Computed values

Crystal, Case, Functional, Remark, Monolayer formation energy per molecule from the uncoated substrate and the vapor (negative values favorable) [eV]
adsorbate-free Ir(111) surface, "ordered monolayer of the carboxylic acid C12H25NO2 (R-COOH → RCOO* + ½ H2, R = 11-aminoundecyl), 5.24 molecules per nm², 1 per cell", r2SCAN+rVV10 on rev-vdW-DF2 geometries, not checked against measurements; a thicker slab probably binds a little more strongly, -1.81